Y4Al2O, (100) film, about 11 Å thick (on the ordered crystal's own axes), with Sc for the outermost Y
functional: DFT-HSE06
DOS within ~0.2 eV of EF: 0.622 states/eV per atom

PtRb₄As₂(112̄0) surface (R3̄m, rhombohedral), d_slab = 8.7 Å
functional: MS-B86bl
DOS within ~0.2 eV of EF: 0.995 states/eV per atom

Zn₆Ti₂Sc (P6/mmm, hexagonal)
functional: DFT-PBEsol
DOS within ~0.2 eV of EF: 0.845 states/eV per atom
Voigt–Reuss–Hill shear modulus: 64.07 GPa
isotropic Young's modulus in the Voigt–Reuss–Hill (VRH) scheme: 160.1 GPa
elastic constant C11: 224.4 GPa
elastic constant C12: 56.16 GPa
elastic constant C13: 72.67 GPa

Zn₄VTi (P4/mmm, tetragonal)
functional: LDA (VWN)
DOS within ~0.2 eV of EF: 0.574 states/eV per atom

cobalt arsenide sulfide(010) surface (Pmn2₁, orthorhombic), d_slab = 13.6 Å
functional: r²SCAN+SOC
DOS within ~0.2 eV of EF: 0.174 states/eV per atom

FeMnSi(101̄0) surface (P6̄2m, hexagonal), d_slab = 21.8 Å
functional: HSEsol
DOS within ~0.2 eV of EF: 0.265 states/eV per atom
DOS spin polarization near EF: -37.86 %
largest atomic spin magnetic moment: 3.825 Bohr magnetons

Cu₂CoRu(110) surface (P4/mmm, tetragonal), d_slab = 3.5 Å
functional: PBEsol+SOC
DOS within ~0.2 eV of EF: 1.289 states/eV per atom
largest atomic spin magnetic moment: 1.848 Bohr magnetons
largest absolute orbital contribution to an atom's magnetic moment: 0.127 Bohr magnetons

ZrScN₂(101̄0) surface (R3̄m, rhombohedral), d_slab = 9.2 Å
functional: HISS
DOS within ~0.2 eV of EF: 0.192 states/eV per atom

SnIn₂Ag₂(101) surface (P4/mbm, tetragonal), d_slab = 6.1 Å
functional: DFT-r2SCAN
remark: doubtful
DOS within ~0.2 eV of EF: 0.339 states/eV per atom

TlDy (Pm3̄m, cubic)
functional: DFT-HSE06
DOS within ~0.2 eV of EF: 3.545 states/eV per atom
DOS spin polarization near EF: -84.66 %
largest atomic spin magnetic moment: 4.897 Bohr magnetons

InZnAu₄Sr(100) surface (I4̄m2, tetragonal), d_slab = 3.5 Å
functional: DFT-r2SCAN
remark: doubtful
DOS within ~0.2 eV of EF: 0.321 states/eV per atom

LiO3 (Imm2), (100) surface, 4.1 Å film
functional: DFT-r2SCAN
DOS within ~0.2 eV of EF: 0.682 states/eV per atom

NiPt₅GeSi₂(100) surface (I4̄m2, tetragonal), d_slab = 3.9 Å
functional: HISS
DOS within ~0.2 eV of EF: 0.269 states/eV per atom

Al₃Ga₂IrSc₃(101̄0) surface (P6̄2m, hexagonal), d_slab = 11.5 Å
functional: DFT-PBEsol
DOS within ~0.2 eV of EF: 0.672 states/eV per atom

Nb3Cr (Fm-3m)
functional: SOGGA
DOS within ~0.2 eV of EF: 1.220 states/eV per atom
Fermi velocity averaged over the Fermi surface: 4.966 10⁵ m/s

Sc₂MgBr₆ (C2/m, monoclinic), nanosheet, 2-layer stack
functional: N12
DOS within ~0.2 eV of EF: 0.684 states/eV per atom

Ni₃Si₄ (R3̄m, rhombohedral)
functional: DFT-PBEsol
DOS within ~0.2 eV of EF: 0.313 states/eV per atom

InMgSr₃(001) surface (Cmcm, orthorhombic), d_slab = 11.5 Å
functional: r²SCAN+SOC
DOS within ~0.2 eV of EF: 0.661 states/eV per atom

Pd3CuGa2 (P4/mmm)
functional: DFT-r2SCAN
remark: doubtful
DOS within ~0.2 eV of EF: 0.386 states/eV per atom

Sc2Fe2CSn2 (C2/m), (010) surface, 5.1 Å film
functional: vdW-DF
DOS within ~0.2 eV of EF: 0.757 states/eV per atom
DOS spin polarization near EF: -20.42 %
largest atomic spin magnetic moment: 1.830 Bohr magnetons

Ti₂Sr₂As₂OF₂ (I4/mmm, tetragonal)
functional: DFT-r2SCAN
DOS within ~0.2 eV of EF: 0.381 states/eV per atom

Pd₂RhY₃Mg₃(101̄0) surface (P6̄2m, hexagonal), d_slab = 12.6 Å
functional: optPBE-vdW
DOS within ~0.2 eV of EF: 0.726 states/eV per atom

Sn₂Pd₂Ba(100) surface (P4/nmm, tetragonal), d_slab = 4.7 Å
functional: DFT-PBEsol
DOS within ~0.2 eV of EF: 0.629 states/eV per atom

In₄AuRh(101) surface (P4/mmm, tetragonal), d_slab = 14.8 Å
functional: BLYP
remark: doubtful
DOS within ~0.2 eV of EF: 0.504 states/eV per atom